Experimentally, Zr3N4 (cubic Th3P4 type, I-43d) has a band gap of 1.6 eV (direct; spectroscopy combined with theory, soft X-ray spectroscopy). Calculations on Zr3N4 (I-43d) with DFT-PBE yield a calculated band gap of 1.54 eV. With hybrid DFT (HSE06), we obtain for NiKTe (P4/nmm) a calculated band gap of 0.88 eV. With r2SCAN+rVV10, we obtain for Cu4EuAs2 (R-3m) a calculated band gap of 0.00 eV. Calculations on Mn4Ni3CaO8 (R-3m) with DFT (r2SCAN) yield a calculated band gap of 0.31 eV. Calculations on TiCa4N4 (P-1) with DFT-PBE yield a calculated band gap of 1.52 eV. With hybrid DFT (HSE06), we obtain for IrRhTe4 (Pmn2_1) a calculated band gap of 0.00 eV. Calculations on CuNaO (I4/mmm) with hybrid DFT (HSE06) yield a calculated band gap of 2.68 eV. Experimentally, Bi2BaO6 (P-31m) has a band gap of 1.93 eV (PbSb2O6 type). Calculations on Bi2BaO6 (P-31m) (start: r²SCAN) with GW (G₀W₀@r2SCAN) yield a calculated band gap of 3.18 eV.